[r2SCAN+rVV10] adsorbate-free c(4×4)β GaAs(001), reaction SiH4(g) → SiH3* + H* (dissociative adsorption) at the two atoms of one dimer (bare As and bare As), the dimer is the middle one of its block, 1.28 nm² cell (remark: other bonds change too): d_Si-As (new bond, final state) = 2.37 Å, d_H-As (new bond, final state) = 1.56 Å